- NbCoMo4 in Cmm2, #35: r²SCAN (remark: doubtful: a missing or small moment may come from starting with too little spin, or none) lowest optical-branch frequency at the BZ center (negative for an imaginary mode) -34.18 1/cm
- RbMgH2F in P4/mmm: r²SCAN direction-averaged optical dielectric constant 2.859, isotropically averaged refractive index n(λ → ∞) 1.691, extraordinary minus ordinary refractive index -0.079
- Cu2Au2SnPbO4 in C2, #5: r²SCAN v_t (polycrystal) 1.420 km/s, Debye temperature from elastic wave velocities 189.3 K
- bismuthinite (bismuth sulfide) in Pnma, #62: SCAN+rVV10 calculated smallest direct gap 1.525 eV [observed: Bi2S3 (Pnma): smallest direct gap 1.7 eV (electrodeposited film)]